Computed values

[PBEsol on r2SCAN geometries] reconstructed amorphous Al₂O₃ with F, one impact of a neutral 50 eV Ar atom, normal incidence, aimed 0.1 Å from the highest atom (F), path passing 0.07 Å from F 1.3 Å above the top and 0.98 Å from Al at the top, slab at 0 K (remark: not checked against measurements; one trajectory, not a mean; a learned potential made the glass): lasting energy change (of the relaxed slab and whatever left it, at rest, over the untouched slab and the free projectile) = 1.12 eV
[RPBE on r2SCAN geometries] F/W(110) with 14.2 F per nm² added to the bare surface, one impact of a neutral 25 eV Ar atom, normal incidence, aimed 0.1 Å from the highest W atom, on a line passing 1.27 Å from an F 1.6 Å above the top and 1.48 Å from an F 1.6 Å above the top, slab at 0 K (remark: not checked against measurements; one trajectory, not a mean): lasting energy change (of the relaxed slab and whatever left it, at rest, over the untouched slab and the free projectile) = 8.45 eV
[RPBE on r2SCAN geometries] uncovered TiN(100) substrate, one impact of a neutral 50 eV Ar atom, incident along the normal, aimed at a point 0.1 Å from the highest Ti atom, on a line that passes 0.10 Å from Ti 0.2 Å below the top and 0.10 Å from N 2.2 Å below the top, slab at 0 K (remark: not checked against measurements; one trajectory, not a mean): lasting energy change (of the relaxed slab and whatever left it, at rest, over the untouched slab and the free projectile) = 11.27 eV
[RPBE on r2SCAN geometries] clean Si(100) (p(2×2), buckled dimers), one impact of a neutral 50 eV Xe atom, θi = 0° from the normal, aim point 0.1 Å off the topmost Si, impact parameter b = 0.10 Å (top Si) and 1.82 Å (Si, 1.4 Å deep), T_slab = 0 K (remark: not checked against measurements; the slab is thin for this impact; not converged with the k-mesh; one trajectory, not a mean): lasting energy change (of the relaxed slab holding the Xe and whatever left it, at rest, over the untouched slab and the free projectile) = 14.73 eV
[r2SCAN+rVV10 on r2SCAN geometries] clean Si₀.₅Ge₀.₅(100)-p(2×2) surface with buckled dimers, one impact of a neutral 25 eV Ar atom, normal incidence, impact line 0.80 Å from a top Ge atom and 1.81 Å from another Ge atom 1.5 Å below the top, slab at 0 K (remark: not checked against measurements; one trajectory, not a mean): lasting energy change (of the relaxed slab and whatever left it, at rest, over the untouched slab and the free projectile) = 1.64 eV
[PBEsol on r2SCAN geometries] rearranged form of amorphous SiO2 with F, one impact of a neutral 15 eV Ar atom, incident along the normal, on a line that passes 0.56 Å from F 1.4 Å below the top and 0.92 Å from Si 2.3 Å below the top, slab at 0 K (remark: not checked against measurements; one trajectory, not a mean; a learned potential made the glass): lasting energy change (of the relaxed slab and whatever left it, at rest, over the untouched slab and the free projectile) = 0.86 eV
[r2SCAN+rVV10 on r2SCAN geometries] Mo(110), with half a layer of O in threefold hollows (2×1), one impact of a neutral 25 eV Ar atom, incident along the normal, aimed at a point 0.1 Å from the highest atom, which is O, on a line that passes 0.10 Å from O 1.1 Å above the top and 1.65 Å from Mo at the top, slab at 0 K (remark: not checked against measurements; one trajectory, not a mean): lasting energy change (of the relaxed slab and whatever left it, at rest, over the untouched slab and the free projectile) = 0.45 eV
[r²SCAN] bare Cu(111), one impact of a neutral 50 eV Ar atom, incident along the normal, on a line that passes 0.71 Å from Cu at the top and 1.90 Å from Cu at the top, slab at 0 K (remark: not checked against measurements; one trajectory, not a mean): lasting energy change (of the relaxed slab and whatever left it, at rest, over the untouched slab and the free projectile) = 1.81 eV
[PBEsol on r2SCAN geometries] unpassivated a-InGaZnO₄, one impact of a neutral 25 eV Ar atom, polar angle 0°, aim offset 0.1 Å from the middle of the largest open gap between the top atoms, incoming line 1.13 Å from O (1.8 Å below top) and 1.83 Å from Zn (2.4 Å below top), 0 K substrate (remark: not checked against measurements; one trajectory, not a mean; a learned potential made the glass): lasting energy change (of the relaxed slab and whatever left it, at rest, over the untouched slab and the free projectile) = 1.98 eV